Calculations on the F-43m GaSb host with zinc incorporated at 3.12% of the gallium lattice positions (5.5×10²⁰ cm⁻³) (periodically repeated neutral dopants, r2SCAN+rVV10 lattice constants of the pristine host, site symmetry -43m) with r2SCAN meta-GGA (remark: not checked against measurements) yield a ⟨d_NN⟩ around Zn of 2.604 Å, a distance of Zn from the ideal lattice position of 0.00 Å and a mean radius R_1 of the replaced atom's first coordination shell in the dopant-free host of 2.643 Å.